Computed values

Within DFT-r2SCAN, Bi₃SbV₄O₁₆ in P2, No. 3 is found to have a computed energy gap of 2.2 eV.

TaNbGe₄ in C2/m, No. 12 was studied in r²SCAN+SOC, where its electronic density of states near the Fermi level (within about 0.4 eV) equals 0.281 states/eV per atom.

The neutral point defect Vac_Li (site 5 of 5) in Li₈TeSe₃O₁₆ in P2, No. 3 (supercell of 28 atoms) was studied in PBEsol+SOC, where its net spin magnetic moment per cell equals 1 Bohr magnetons and its max. abs. orbital moment on a single atom equals 0.003 Bohr magnetons.

The point defect W_Ta (3-fold site) in Ta₄AlC₃ MAX phase (12.5% W doping) was studied in DFT-PBEsol, where its electronic density of states near the Fermi level (within about 0.4 eV) equals 0.338 states/eV per atom.

TaPd₉InGa in I4/mmm, No. 139 was studied in HSE03 (remark: doubtful: it includes the strain energy of another functional's geometry), where its E_mix (ref. TaPd₉Ga₂ and TaPd₉In₂, both I4/mmm) equals 3.365 meV atom⁻¹.

L12 Pt3Pb in Pm-3m was studied in DFT-HSE06, where its electronic density of states near the Fermi level (within about 0.4 eV) equals 0.240 states/eV per atom, its isotropic shear modulus μ (Hill approximation) equals 51.97 GPa, its Hill-averaged Young's modulus equals 143.3 GPa, its elastic stiffness constant C11 equals 245.3 GPa, its elastic stiffness constant C12 equals 173.1 GPa and its elastic stiffness constant C44 equals 66.37 GPa.

The (100) surface of K₂MgGeSe₄ in I-42m, No. 121 (d_slab = 11.9 Å) was studied in PBEsol+D3(BJ), where its IP equals 5.8 eV.

Y8Si3Te3Se in R-3m was studied in DFT-HSE06, where its electronic density of states near the Fermi level (within about 0.4 eV) equals 0.310 states/eV per atom.

Within DFT-PBEsol, Ba₂CrNbO₆ in Fm-3m, No. 225 (remark: not the ground state) is found to have a magnetic moment of 0.3 Bohr magnetons per atom.

The neutral point defect Mn_Zr (13-fold site) in Zr₃Mn₂Au in P4/mmm, No. 123 (relative to the pure elements, supercell of 24 atoms) was studied in PET-OMat-S (machine-learned potential), where its ΔE_f equals 1.3 eV.

A 2D slab of Te₂As₂S in P-1, No. 2 (thickness of 2 layers) was studied in rVV10, where its EA equals 5.1 eV.

Within optB88-vdW, the point defect Br_Te (site 7 of 7) in Bi₃Sb₃Se₂Te₇ in P3m1, No. 156 (site fraction 1/21) (remark: doubtful: it includes the strain energy of another functional's geometry) is found to have a ΔE_sub of -0.8 eV.

Within r²SCAN-L, the point defect Si_Pt (site 2 of 2) in D024 TiPt₃ in P6₃/mmc, No. 194 (site fraction 1/24) is found to have a ΔE_sub of 0.8 eV.

A neutral Se interstitial in NiAs-type MgSe in P63/mmc (36-atom cell, Se-rich) was studied in DFT-PBEsol, where its ΔE_f equals 2.3 eV.

Within r²SCAN+SOC, the neutral point defect Vac_N (next to 5 Ta) in Ta₂MoN₃ in Pmc2₁, No. 26 (relative to the pure elements, supercell of 24 atoms) (remark: doubtful: it includes the strain energy of another functional's geometry) is found to have a ΔE_f of 3.4 eV.

Within DFT-PBEsol, MgCdS₂ in Cm, No. 8 is found to have a V/N of 24 Å³/atom.